When BaSrSi8O18 (P312) is calculated with r2SCAN+D3(BJ)-ATM (remark: doubtful: it includes the strain energy of another functional's geometry), the energy of mixing from BaSi4O9 and SrSi4O9 in the P-6c2 structure is 1.690 meV/atom.